BaSrTi2O6 (Pmm2); evGW0@r2SCAN; calculated band-gap energy: 4.28 eV; vs observed: Ba0.5Sr0.5TiO3 (alloy, Pm-3m): optical gap = 3.96 eV (film)
Cr1 Pt9 Ti2 (P4/mmm), (110) plane strained biaxially by -1%; MACE-MPA-0 (machine-learned potential); strain energy Es: 4.119 meV/atom; mean in-plane stress σ∥ (positive = tensile): -4.341 GPa